Simulation summary

Be₃CdZn₃S₇ (space group R3m) | DFT-LDA | theoretical band gap 1.7 eV
In3Al2As5 (space group I-4m2) | HSE | theoretical band gap 1.2 eV
BiCuO₄ (space group Cmmm), +0.5% equibiaxial strain in (001) | HISS (remark: doubtful: it relaxed to a cell whose proportions differ from the given one's by over 8%) | theoretical band gap 0.0 eV
ordered TiGa₀.₅Al₁.₅ (space group R-3m) | DFT-LDA | theoretical band gap 0.0 eV
InSbS₃ (space group Cmc2₁) | HSE06+D3(BJ) | theoretical band gap 1.0 eV
Ta₄N₂PAs (space group P-6m2) | HSE | theoretical band gap 0.0 eV
Ca₂SbN₃ (space group C2/c) | HSEsol | theoretical band gap 2.5 eV
Li₅InO₄ (space group C2/m) | GGA-PBEsol | theoretical band gap 1.8 eV